intermetallic CrCo₂Ni₂ (#12) by rVV10 (remark: doubtful: it includes the strain energy of another functional's geometry) -> enthalpy of mixing ΔH_mix from the I4/m end members CrCo₄ and CrNi₄ 8.099 meV per atom